First-principles data

With PBEsol, we obtain for the Σ83 (735)[11-2] symmetric tilt grain boundary in fluorite NiSi2 (remark: not checked against measurements) a grain boundary energy of 0.949 J/m².
Calculations on an O atom (neighbours Ga at 1.82 Å (which has 4 O), Ga at 1.91 Å (6 O), Zn at 2.00 Å (5 O)) in amorphous InGaZnO_x (In/Ga/Zn molar ratio 1/3/2) (defect-free quenched configuration #1) with HSE06 ΔSCF on r2SCAN geometries (remark: not checked against measurements; a learned potential made the glass) yield a core-level O 1s binding-energy shift (relative to its element's mean in the defect-free film) of -0.20 eV.
With LDA, we obtain for magnesium- and silicon-codoped wurtzite GaN, with 8.33% and 8.33% of cation sites occupied, respectively (zero external stress, single Ga₄₀Mg₄Si₄N₄₈ SQS cell, concerted ferroelectric switching via layered hexagonal geometry) (remark: the same calculation in r2SCAN+rVV10 missed its lab check; real films switch at far lower fields) an intrinsic coercive field from the path's steepest slope (forward) of 41.9 MV/cm and an intrinsic coercive field from the path's steepest slope (backward) of 42.5 MV/cm.
With rev-vdW-DF2//r2SCAN+rVV10, we obtain for SiMe4 adsorbed on amorphous SiO2 with 4.1 OH per nm² (coverage 0.69 per nm², intact) (remark: the same calculation in r2SCAN+rVV10 missed its lab check; one small patch, and a learned potential made the glass; the surface is metastable, as it has a lower form) an adsorption energy (negative if bound) of -0.57 eV.
With optB88-vdW//rev-vdW-DF2, we obtain for Al(CH3CH(CH2)CH3)Cp adsorbed on Al-terminated Al3Ti(110) (remark: the same calculation in rev-vdW-DF2 missed its lab check; some starts fell apart, so it may be short-lived) a formation energy (against Al(s), CH4(g) and H2(g)) of 6.85 eV.
Calculations on Ti on Al's site at the inversion domain boundary of the type IDB* on (10-10) in AlN (space group P63mc) (charge +1) with r²SCAN yield a Bader charge of Ti (on the site nearest the fault plane) of 2.05 e, a distance from Ti to its nearest atom (on the site nearest the fault plane) of 1.907 Å, a Bader charge of Ti (far from the fault) of 2.05 e and a distance from Ti to its nearest atom (far from the fault) of 1.915 Å.
Calculations on interstitial hydrogen near the interface between amorphous Al₂O₃ and the underlying amorphous InGaZnO₄ (0.5 Å inside a-InGaZnO₄ from interface 1, coordinated by 1 O (q = +1) or by 1 Ga and 1 Zn (q = -1), E_F = E_V of a-InGaZnO₄, H₂ molecule reference) with HISS (remark: one site in one model; not checked against measurements) yield a formation energy (charge +1) of -4.30 eV, a formation energy (charge 0) of 2.39 eV and a formation energy (charge -1) of 4.79 eV.
With r²SCAN, we obtain for In substituted at the Ti position in non-crystalline Ti₄₂C₁₇N₄₁ (site-averaged) (remark: not checked against measurements; a learned potential made the glass) a substitution energy (against bulk In and bulk Ti) of 5.07 eV.
With r2SCAN molecular dynamics, we obtain for one impact of a neutral 15 eV He atom on pristine tungsten (100) surface (0° off-normal, 0 K slab, initial line of flight 0.42 Å from W in the top layer and 1.76 Å from W at z = 1.5 Å, depth z positive into the slab from the outermost host atom) (remark: one trajectory, not a mean) a distance from the projectile to its nearest atom (at 0.5 fs) of 3.50 Å, a distance from the projectile to its nearest atom (at 2.9 fs) of 2.85 Å, a distance from the projectile to its nearest atom (at 5.3 fs) of 2.21 Å, a distance from the projectile to its nearest atom (at 7.8 fs) of 1.58 Å, a distance from the projectile to its nearest atom (at 10.5 fs) of 1.12 Å and a distance from the projectile to its nearest atom (at 11.9 fs) of 1.23 Å.
Calculations on an O atom (bonded to 1 In, 1 Ga and 1 Zn at 1.81 to 2.14 Å) in amorphous InGaZnO_x (In/Ga/Zn molar ratio 1/1/4) (defect-free quenched configuration #3) with HSE06 on r2SCAN geometries (remark: such values missed their lab check; a learned potential made the glass) yield a quadrupole coupling C_Q of ¹⁷O of 5.37 MHz.
Calculations on titanium at the coincidence-lattice interface between the (0001) face of Ru and the (001) face of TiN (1 solute per 1.01 nm², 16:11 surface unit cell match, twist angle 4.3°, TiN strain 3.1% and -0.2%) with PBEsol (remark: the same calculation in r2SCAN missed its lab check; an idealized interface, with no sites tried inside the TiN) yield a Rice-Wang change in the work of separation per solute atom (negative if embrittling) (solute on the TiN fracture surface) of 3.72 eV.
With r²SCAN, we obtain for a Zn atom (bonded to 4 O; 3.40 Å from the defect) at an O vacancy (charge 0; the missing O was bonded to 1 In and 2 Ga; nearest metals Ga at 1.2 Å, In at 1.9 Å, Ga at 2.1 Å, Ga at 3.3 Å and Zn at 3.4 Å) in amorphous InGaZnO_x (In/Ga/Zn molar ratio 2/1/2) (remark: not checked against measurements; a learned potential made the glass; it may ionize in a larger cell; with the core hole its sign may differ) an initial-state Zn 1s binding-energy shift (relative to its element's mean in the defect-free film) of 0.14 eV and an initial-state Zn 1s binding-energy shift (relative to the same atom without the defect) of -0.09 eV.
With ωB97M-V with measured sublimation enthalpies and rev-vdW-DF2's formation energy of the solid, we obtain for the reaction TaBr5(g) + 9/2 SiH4(g) → TaSi2(s) + 5/2 SiBr2(g) + 9 H2(g) (remark: this method missed its lab check) a reaction enthalpy at 298 K of 1.09 eV.
With transition-state theory on r2SCAN+rVV10 (no better than guessing on published processes), we obtain for the initial uptake of HfCl4 after the inhibitor (dimethylamino)trimethylsilane (100 Pa; a full layer wherever it stays) on clean Mo(110) vs. amorphous SiO₂ with 4.1 OH/nm² (precursor partial pressure 10 Pa) (remark: this method missed its lab check on sticking probabilities; first steps on ideal surfaces, not a film's selectivity; one patch of a glass that a learned potential made; the slab has a lower form; this approach missed its lab check on selectivity; uptake on Mo(110) is rough; uptake on SiO2 may be too high) a log10 of the uptake rate on Mo(110) over that on SiO2 (150 °C) of 10.4 and a log10 of the uptake rate on Mo(110) over that on SiO2 (250 °C) of 8.5.
Calculations on a vacancy of Si next to interstitial O in diamond cubic Si (space group Fd-3m) (net spin 1 μB at charge +1 and 0 μB at charge 0) with DD-r2SCAN + one-dimensional multiphonon theory with HSE06 coupling (remark: a lower electronic state was found; such values missed their lab check badly, and real capture can be far faster) yield a direct multiphonon capture cross-section at 300 K (hole capture at charge 0) of 2.4e-16 cm².
With r2SCAN-D4//ωB97X-D3(BJ), we obtain for the oxidative addition reaction RhCl(PF₃) + H₂O → RhH(OH)Cl(PF₃) in the gas phase (remark: the same calculation in ωB97M-V missed its lab check on activation energies) an activation enthalpy at 298 K (from separated reactants, triplet path) of 87.2 kJ/mol.